{"compound": "monoclinic ZrO₂", "system": "pair made of Sc substituting for Zr and Ge substituting for Zr, charge -1, atom: O with 1 Ge at 1.91 Å, 2 Zr at 2.22 to 2.26 Å and 1 Sc at 2.67 Å, 1.9 Å from the defect", "method": "HSE06 ΔSCF on r2SCAN geometries", "remark": "such values missed their lab check", "O 1s core-level shift relative to the same site in the perfect crystal [eV]": -0.20, "O 1s core-level binding energy shift relative to the average over O sites in the perfect crystal [eV]": 0.05}
{"compound": "hexagonal La2O3", "space_group": "P-3m1", "system": "Zr on La's site next to interstitial H, charge -2, atom: O with 5 La at 2.47 to 2.80 Å, 3.4 Å from the defect", "method": "PBEsol ΔSCF on r2SCAN geometries", "remark": "such values missed their lab check", "O 1s core-level shift relative to the same site in the perfect crystal [eV]": -0.38, "O 1s core-level binding energy shift relative to the average over O sites in the perfect crystal [eV]": -0.63}
{"compound": "amorphous Ga-Zn mixed oxide with a molar Ga-to-Zn ratio of 2:1", "system": "O atom (of a hydroxyl; neighbours Ga at 1.85 Å (which has 4 O), Ga at 2.09 Å (5 O); H at 0.987 Å; 0.99 Å from the defect) at interstitial H (charge +1; as a hydroxyl; nearest metals Ga at 2.3 Å, Ga at 2.4 Å, Ga at 2.6 Å, Zn at 2.6 Å and Zn at 3.0 Å)", "method": "r2SCAN ΔSCF", "remark": "a learned potential made the glass; without the cell's charged background, about 0.2 eV higher per unit of positive charge", "core-electron binding energy shift ΔCEBE of O 1s from the O mean in the defect-free film [eV]": 0.91}
{"compound": "amorphous In-Zn mixed oxide with a molar In-to-Zn ratio of 2:1", "system": "O atom (neighbours Zn at 2.04 Å (which has 4 O), In at 2.17 Å (5 O), In at 2.18 Å (5 O), In at 2.50 Å (5 O); 2.21 Å from the defect) at an O vacancy (charge +2; the missing O was bonded to 3 In and 1 Zn; nearest metals Zn at 2.1 Å, In at 2.4 Å, In at 2.5 Å, In at 3.0 Å and Zn at 3.7 Å)", "method": "r2SCAN ΔSCF", "remark": "not checked against measurements; a learned potential made the glass; includes a lasting rearrangement of the glass; without the cell's charged background, about 0.2 eV higher per unit of positive charge", "core-electron binding energy shift ΔCEBE of O 1s from the O mean in the defect-free film [eV]": 0.14}
{"compound": "SiO₂ on (001) silicon", "system": "O atom (bonded to 2 Si at 1.62 to 1.64 Å with an angle of 167°; 3.8 Å from the defect's centre; 1.1 Å into the amorphous SiO2 from the interface) at a Si dangling bond (backed by three Si, a model of the Pb1 centre) with added Br (charge 0; at the interface) in a stack", "method": "r2SCAN ΔSCF on HSE06 geometries", "remark": "atoms' shifts narrowly missed their lab check; one small model of the interface", "ΔE_B(O 1s) relative to the same atom in the defect-free system [eV]": -0.14}
{"compound": "amorphous indium gallium zinc oxide with an atomic ratio of In:Ga:Zn = 2:3:1", "system": "O atom (of a hydroxyl; neighbours Ga at 1.97 Å (which has 5 O), Ga at 1.97 Å (5 O); H at 0.974 Å; 0.97 Å from the defect) at interstitial H (charge +1; as a hydroxyl; nearest metals Ga at 2.4 Å, Ga at 2.5 Å, Ga at 2.9 Å, Ga at 2.9 Å and In at 3.4 Å)", "method": "LAK ΔSCF on r2SCAN geometries", "remark": "a learned potential made the glass; without the cell's charged background, about 0.2 eV higher per unit of positive charge", "core-electron binding energy shift ΔCEBE of O 1s from the O mean in the defect-free film [eV]": 1.59}
{"compound": "hydroxyl-covered (0001) face of alpha-Al₂O₃ bearing 15.3 bridged OH groups per square nanometre", "system": "O atom (bonded to C and Zr; one of 4 alike) of intact adsorbed Zr(OMe)4, surface coverage 0.73 nm⁻²", "method": "HSE06 ΔSCF on r2SCAN+rVV10 geometries", "remark": "not checked against measurements", "core-level O 1s binding-energy shift (relative to O bonded to C and Zr in gaseous Zr(OMe)4) [eV]": -2.07}
{"compound": "baddeleyite-type HfO₂", "system": "pair made of Y substituting for Hf and Mg substituting for Hf, charge -1, atom: O with 1 O at 1.50 Å, 1 Mg at 2.08 Å, 1 Hf at 2.21 Å and 1 Y at 2.85 Å, 2.1 Å from the defect", "method": "r2SCAN ΔSCF", "remark": "such values missed their lab check; less sure, as charge may have moved towards the hole", "O 1s core-level shift relative to the same site in the perfect crystal [eV]": 2.02, "O 1s core-level binding energy shift relative to the average over O sites in the perfect crystal [eV]": 1.77, "screening contribution to the O 1s binding-energy shift with respect to the corresponding site in the pristine crystal [eV]": 0.12}
{"compound": "metal-insulator-metal stack (amorphous SiO₂, W(110) electrodes, O excess of 1.8 atoms/nm²)", "system": "O atom (bonded to 2 Si at 1.61 to 1.67 Å with an angle of 126°; 2.4 Å from the defect's centre; 3.4 Å into the amorphous SiO2 from the electrode's outer plane) at an O vacancy (1.7 Å into the amorphous SiO2 from the electrode's outer plane) in a stack", "method": "r2SCAN ΔSCF", "remark": "atoms' shifts narrowly missed their lab check; one small model of the interface; the stack has a lower, rebuilt form; the shift's zero is unsure by a few tenths of an eV", "O 1s binding energy shift with respect to the average in defect-free amorphous SiO₂ at 3–5.5 Å from the metal [eV]": -0.72}
{"compound": "amorphous In-Ga mixed oxide with a molar In-to-Ga ratio of 2:1", "system": "O atom (neighbours Ga at 1.84 Å (which has 4 O), In at 2.19 Å (5 O), In at 2.44 Å (5 O), In at 2.44 Å (6 O); 2.33 Å from the defect) at an O vacancy (charge 0; the missing O was bonded to 2 In and 2 Ga; nearest metals Ga at 1.6 Å, In at 2.1 Å, Ga at 2.2 Å, In at 2.4 Å and Ga at 3.4 Å)", "method": "r2SCAN ΔSCF", "remark": "not checked against measurements; a learned potential made the glass; the structure isn't a minimum in HSE06", "core-electron binding energy shift ΔCEBE of O 1s from the O mean in the defect-free film [eV]": -0.04}
{"compound": "wurtzite ZnO", "system": "pair made of F substituting for O and Ag substituting for Zn, charge 0, atom: O with 3 Zn at 1.91 to 1.93 Å and 1 Ag at 2.23 Å, 2.2 Å from the defect", "method": "PBEsol ΔSCF on r2SCAN geometries", "remark": "such values missed their lab check", "change in oxygen 1s binding energy from its perfect-crystal value [eV]": -0.55}
{"compound": "amorphous In-Ga mixed oxide with a molar In-to-Ga ratio of 3:1", "system": "O atom (neighbours In at 2.06 Å (which has 5 O), In at 2.14 Å (5 O), In at 2.14 Å (5 O)), no defects, quench #8", "method": "r2SCAN ΔSCF", "remark": "not checked against measurements; a learned potential made the glass", "core-electron binding energy shift ΔCEBE of O 1s from the O mean in the defect-free film [eV]": -0.35}
{"compound": "amorphous HfO2 on amorphous InGa3Zn2O8", "system": "O atom (bonded to 1 H at 1.00 Å, 1 Ga at 1.81 Å and 1 In at 2.16 Å; bonded to the added H; 3.6 Å into the amorphous InGa3Zn2O8 from the interface) at N on O's site with added H (charge 0; 4.9 Å into the amorphous InGa3Zn2O8 from the interface) in a stack", "method": "r2SCAN ΔSCF on HSE06 geometries", "remark": "atoms' shifts narrowly missed their lab check; one small model of the interface; includes a wider rearrangement of the stack", "ΔE_B(O 1s) relative to the same atom in the defect-free system [eV]": 0.95}
{"compound": "HfO2/SiO2 on Si(110)", "system": "O atom (bonded to 2 Si at 1.62 to 1.65 Å with an angle of 140°; 4.4 Å from the defect's centre; 0.6 Å into the amorphous SiO2 from the Si/SiO2 interface at the channel's lower face) at interstitial H (charge -1; 0.6 Å into the amorphous SiO2 from the SiO2/HfO2 interface nearest the channel's lower face) in a stack", "method": "PBEsol ΔSCF on HSE06 geometries", "remark": "atoms' shifts narrowly missed their lab check; one small model of the interface", "E_B(O 1s) − mean E_B(O 1s, interior of defect-free a-SiO₂ on the upper channel face) [eV]": -0.89, "O 1s initial-state shift relative to the mean line in the amorphous SiO₂ atop the channel, without the defect [eV]": -0.23, "final-state part of the O 1s CLS referenced to the defect-free amorphous SiO₂ mean line on the channel's upper face [eV]": -0.66}
{"compound": "bare bixbyite In2O3(111)", "system": "O atom (bonded to Mo) of intact adsorbed MoO2Cl2, coverage 0.56 per nm²", "method": "HSE06 ΔSCF on r2SCAN+rVV10 geometries", "remark": "not checked against measurements; at best metastable, as a reacted form is lower; less sure, as electrons probably drifted into a level that the hole pulls down", "O 1s core-electron binding energy shift (ΔCEBE) relative to O bound to Mo in an isolated MoO₂Cl₂ molecule [eV]": -1.71}
{"compound": "amorphous Al₂O₃ on an amorphous InGaZn₄O₇ substrate", "system": "O atom (bonded to 1 H at 0.96 Å, 2 Zn at 1.96 to 2.07 Å and 1 In at 2.21 Å; bonded to the added H; 2.9 Å into the amorphous InGaZn4O7 from the interface) at Mg on Zn's site with added H (charge +1; 2.2 Å into the amorphous InGaZn4O7 from the interface) in a stack", "method": "HSE06 ΔSCF", "remark": "atoms' shifts narrowly missed their lab check; one small model of the interface", "E_B − ⟨E_B⟩ for O 1s (average taken inside the amorphous InGaZn₄O₇ without the defect) [eV]": 1.84}
{"compound": "orthorhombic Hf₀.₅Zr₀.₅O₂(100) film on an amorphous SiO₂ substrate", "system": "O atom (bonded to 1 Si at 1.60 Å and 1 Hf at 2.05 Å with an angle of 99°; 4.5 Å from the defect's centre; 0.9 Å into the amorphous SiO2 from the interface) at an O vacancy (charge -2; 0.4 Å into the orthorhombic Hf0.5Zr0.5O2 from the interface) in a stack", "method": "PBEsol ΔSCF on HSE06 geometries", "remark": "atoms' shifts narrowly missed their lab check; one small model of the interface; the alloy is an ordered stand-in; includes this model's interface dipole", "O 1s core-level binding energy shift, referenced to the mean line inside orthorhombic Hf₀.₅Zr₀.₅O₂ without the defect [eV]": -0.80, "initial-state component of the O 1s BE shift with respect to the mean line in undefected orthorhombic Hf₀.₅Zr₀.₅O₂ [eV]": -1.60, "O 1s ΔBE, final-state part (ref. mean line inside defect-free o-Hf₀.₅Zr₀.₅O₂) [eV]": 0.80}
{"compound": "pristine β-Ga₂O₃(010)", "system": "O atom (bonded to H and C, and to Ga of the surface; donating an H bond to O) of intact adsorbed EtOH, surface coverage 0.73 nm⁻²", "method": "HSE06 ΔSCF on r2SCAN+rVV10 geometries", "remark": "not checked against measurements; the surface is metastable, as it has a lower form", "O 1s core-electron binding-energy shift with respect to O bonded to H and C in gaseous C2H5OH [eV]": 0.00}
{"compound": "TaN(001)/a-HfO₂/TaN(001) stack with 4.8 extra O atoms per nm²", "system": "O atom (bonded to 2 Hf at 2.01 to 2.18 Å and 1 Ta at 2.03 Å; 2.2 Å from the defect's centre; 2.1 Å into the amorphous HfO2 from the electrode's outer plane) at interstitial H (1.8 Å into the amorphous HfO2 from the electrode's outer plane) in a stack", "method": "LAK ΔSCF on r2SCAN geometries", "remark": "atoms' shifts narrowly missed their lab check; one small model of the interface; the stack has a lower, rebuilt form", "ΔE_B(O 1s) relative to the same atom in the defect-free system [eV]": -0.34}
{"compound": "uncovered (111) face of copper", "system": "O atom (bonded to C and Ti) of intact adsorbed Ti(OiPr)4, surface coverage 0.67 nm⁻²", "method": "r2SCAN ΔSCF on r2SCAN+rVV10 geometries", "remark": "not checked against measurements; the hole is probably overscreened in this small cell; a charge-transfer final state, so the main line may lie higher", "core-level O 1s binding-energy shift (relative to O bonded to C and Ti in gaseous Ti(OiPr)4, after adding the adsorbate-free surface's work function) [eV]": 0.89, "final-state (screening) part of the O 1s shift (relative to O bonded to C and Ti in gaseous Ti(OiPr)4, after adding the adsorbate-free surface's work function) [eV]": -1.69}
{"compound": "4H-SiC", "space_group": "P6₃mc, no. 186", "system": "pair made of S substituting for C and O substituting for C, 4H polytype, charge +2, on the C site with 4 Si at 1.89 Å, atom: O with 3 Si at 1.76 to 1.95 Å, part of the defect", "method": "PBEsol ΔSCF on r2SCAN geometries", "remark": "such values missed their lab check", "ΔE_B(O 1s) relative to O_C (q = +2) [eV]": -0.98}
{"compound": "amorphous SiO2 on amorphous InGaZnO4", "system": "added O atom (bonded to 1 O at 1.45 Å, 1 Ga at 1.87 Å and 1 Zn at 2.00 Å; 1.7 Å into the amorphous InGaZnO4 from the interface) at interstitial O (charge 0; 1.7 Å into the amorphous InGaZnO4 from the interface) in a stack", "method": "HSE06 ΔSCF", "remark": "atoms' shifts narrowly missed their lab check; one small model of the interface", "E_B − ⟨E_B⟩ for O 1s (average taken inside the amorphous InGaZnO₄ without the defect) [eV]": 2.16}
{"compound": "amorphous indium gallium zinc oxide with an atomic ratio of In:Ga:Zn = 1:1:4", "system": "random atom, pristine structure", "method": "HSE06 ΔSCF on r2SCAN geometries", "remark": "not checked against measurements; a learned potential made the glass", "average O 1s binding energy shift of the 3 O atoms coordinated by 1 In, 2 Ga and 1 Zn, with respect to the O average in the defect-free film [eV]": 0.31, "average O 1s binding energy shift of the 6 O atoms coordinated by 1 In, 1 Ga and 1 Zn, with respect to the O average in the defect-free film [eV]": -0.07, "average O 1s binding energy shift of the 4 O atoms coordinated by 1 In, 1 Ga and 2 Zn, with respect to the O average in the defect-free film [eV]": 0.20, "mean shift in Zn 2p core-electron binding energy (ΔCEBE) across 12 sites, measured from the zinc average in the defect-free film [eV]": 0.00}
{"compound": "m-HfO₂(001) on a-SiO₂", "system": "O atom (bonded to 1 Si at 1.59 Å and 1 Hf at 1.98 Å with an angle of 144°; 4.5 Å from the defect's centre; 1.3 Å into the amorphous SiO2 from the interface) at an O vacancy (charge 0; 0.6 Å into the amorphous SiO2 from the interface) in a stack", "method": "PBEsol ΔSCF on HSE06 geometries", "remark": "atoms' shifts narrowly missed their lab check; one small model of the interface; includes this model's interface dipole", "O 1s XPS chemical shift from the mean line inside the monoclinic HfO₂ layer of the defect-free stack [eV]": -0.07, "O 1s binding energy shift due to initial-state effects, taking as reference the mean line inside the defect-free monoclinic HfO₂ layer [eV]": -0.90, "core-hole screening contribution to the O 1s binding energy shift, referenced to the average over interior sites of defect-free m-HfO₂ [eV]": 0.83}